the reaction Ir(acac)(CO)2* → Ir(acac)(CO)* + CO* on Ir(111) precovered with 11.2 Al per nm², 1.61 nm² cell, acac: acetylacetonate by r²SCAN+rVV10//rev-vdW-DF2 (remark: the same calculation in rev-vdW-DF2 missed its lab check on clean surfaces' barriers; the surface itself rearranges; a bond is so stretched that an adsorbate may be little more than its pieces; the layer rearranges into a higher form than its reference, and a lower one may exist; it may split as it lands; the search may have missed a lower arrangement of the layer; a lower path, on which other bonds change too, may exist; DFT didn't follow the whole path) -> activation barrier from the adsorbed reactant 0.70 eV
Ru(acac)3* → Ru(acac)2* + acac* on Zn-precovered Ru(0001) (15.7 Zn/nm²), 1.59 nm² cell, acac: acetylacetonate by rev-vdW-DF2 (remark: this method missed its lab check on clean surfaces' barriers; DFT didn't follow the whole path) -> activation barrier from the adsorbed reactant 0.71 eV, energy of the transition state relative to the gas-phase reactant 0.14 eV
reaction Ni(CH2CHCH2)(Cp)* → Ni(CH2CHCH2)* + (Cp)* on Ni/Si-terminated NiSi(111) precovered with 2.6 Si per nm², slab cell with a surface area of 1.16 nm² by optB88-vdW//rev-vdW-DF2 (remark: the same calculation in rev-vdW-DF2 missed its lab check on clean surfaces' barriers; DFT didn't follow the whole path) -> activation barrier from the adsorbed reactant 0.84 eV
loss of one Cl atom from adsorbed RhCl(CO)<sub>2</sub> to the Rh(211) surface, leaving Rh(CO)<sub>2</sub>* and Cl*, at a boron precoverage of 10.3 atoms per nm², slab cell with a surface area of 1.07 nm² by optB88-vdW//rev-vdW-DF2 (remark: the same calculation in rev-vdW-DF2 missed its lab check on clean surfaces' barriers; it may split as it lands) -> activation barrier from the adsorbed reactant 0.34 eV
the reaction SiH3N(C(CH3)(NCH(CH3)2))(CH(CH3)2)* → SiH2N(C(CH3)(NCH(CH3)2))(CH(CH3)2)* + H* on Co/Si-terminated CoSi(100) by rev-vdW-DF2 (remark: this method missed its lab check; a lower, chelated state may have been missed; it probably has a faster way to split) -> activation barrier from the adsorbed reactant 0.53 eV
SiH<sub>3</sub>CH<sub>3</sub>* → SiH<sub>2</sub>CH<sub>3</sub>* + H* on the Si/Ti-terminated C54-TiSi<sub>2</sub>(131) surface (lattice parameters a < b < c) by optB88-vdW//rev-vdW-DF2 (remark: the same calculation in rev-vdW-DF2 missed its lab check) -> activation barrier from the adsorbed reactant 0.11 eV, energy of the transition state relative to the gas-phase reactant -0.99 eV
the reaction CH3CH(CH3)OH* → CH3C(CH3)OH* + H* on Mo(110) precovered with 3.6 PF3 per nm², 1.12 nm² cell by RPBE//rev-vdW-DF2 -> activation barrier from the adsorbed reactant 1.37 eV, energy of the transition state less that on the clean surface, both relative to the gas 0.20 eV
*AlH<sub>2</sub>(CH<sub>3</sub>) → *AlH<sub>2</sub> + *CH<sub>3</sub> on the Al-terminated (10-11) facet of Ni<sub>2</sub>Al<sub>3</sub> by optB88-vdW//rev-vdW-DF2 (remark: the same calculation in rev-vdW-DF2 missed its lab check) -> activation barrier from the adsorbed reactant 0.69 eV, energy of the transition state relative to the gas-phase reactant -1.60 eV
HfH(NH)* dissociation to Hf(NH)* + H* on the HfN(100) surface exposing both Hf and N by r²SCAN+rVV10//rev-vdW-DF2 (remark: the same calculation in rev-vdW-DF2 missed its lab check) -> activation barrier from the adsorbed reactant 1.10 eV
SiH<sub>3</sub>N(CH<sub>3</sub>)<sub>2</sub>* dissociation to N(CH<sub>3</sub>)<sub>2</sub>* and SiH<sub>3</sub>* on the Si-terminated Mo<sub>3</sub>Si(110) surface at a precoverage of 7.4 Br nm⁻², slab cell with a surface area of 1.35 nm² by rev-vdW-DF2 (remark: this method missed its lab check on clean surfaces' barriers) -> activation barrier from the adsorbed reactant 3.20 eV, energy of the transition state relative to the gas-phase reactant 2.78 eV
CoH(PF<sub>3</sub>)<sub>2</sub>* dissociation into CoH(PF<sub>3</sub>)* and PF<sub>3</sub>* on the Co/Si-terminated CoSi<sub>2</sub>(110) surface by RPBE//rev-vdW-DF2 -> activation barrier from the adsorbed reactant 0.79 eV
HCl(ads) → Cl(ads) + H(ads) on TaSi<sub>2</sub>(10-12) (Si termination) with 5.2 Cl nm⁻² preadsorbed, slab cell with a surface area of 1.53 nm² by optB88-vdW//rev-vdW-DF2 (remark: the same calculation in rev-vdW-DF2 missed its lab check on clean surfaces' barriers) -> activation barrier from the adsorbed reactant 0.34 eV, reverse activation barrier from the separately adsorbed products 1.58 eV, energy of the transition state less that on the clean surface, both relative to the gas 0.11 eV
the reaction Ti(N(CH3)2)2Cl2* → Ti(N(CH3)2)Cl2* + N(CH3)2* on Al-terminated γ-TiAl(110) precovered with 3.7 N(CH3)2 per nm², 1.37 nm² cell by rev-vdW-DF2 (remark: this method missed its lab check on clean surfaces' barriers; the layer rearranges into a higher form than its reference, and a lower one may exist) -> activation barrier from the adsorbed reactant 2.55 eV, energy of the transition state relative to the gas-phase reactant 1.96 eV
reaction Al(Me-amd)I2* → Al(Me-amd)I* + I* on Al/Cu-terminated θ-CuAl2(101), Me-amd: N,N'-dimethylacetamidinate by r²SCAN+rVV10//rev-vdW-DF2 (remark: the same calculation in rev-vdW-DF2 missed its lab check; the saddle has no imaginary mode on a rigid slab) -> activation barrier from the adsorbed reactant 0.01 eV, energy of the transition state relative to the gas-phase reactant -1.93 eV
reaction Ru(Me-amd)2(CO)2* → Ru(CH3NC(CH3)NCH2)(Me-amd)(CO)2* + H* on Al-terminated RuAl(100) precovered with 4.3 C2H5 per nm², 1.61 nm² cell, Me-amd: N,N'-dimethylacetamidinate by rev-vdW-DF2 (remark: this method missed its lab check on clean surfaces' barriers) -> activation barrier from the adsorbed reactant 1.51 eV, energy of the transition state relative to the gas-phase reactant 0.57 eV
reaction Zr(CH2)* → Zr* + CH2* on Al-terminated D023-ZrAl3(110) by RPBE//rev-vdW-DF2 -> activation barrier from the adsorbed reactant 0.82 eV